- ordered GaP0.25As0.75 (Pmm2, orthorhombic): r2SCAN V/N 22.1 Å^3/atom
- TaVS5 (Pm): PET-MAD-S 1.6 (machine-learned potential) V/N 20.9 Å^3/atom